When ScIrSi2 (#62) is calculated with r2SCAN meta-GGA, the bulk modulus B is 161 GPa.
We ran r2SCAN meta-GGA on CrZn2Ga (P4/mmm) and found that its bulk modulus B is 97 GPa.
When Sc3Ag2In (#123) is calculated with r2SCAN meta-GGA, the bulk modulus B is 84 GPa.
We ran r2SCAN meta-GGA on Zr2Se (#129) and found that its bulk modulus B is 91 GPa.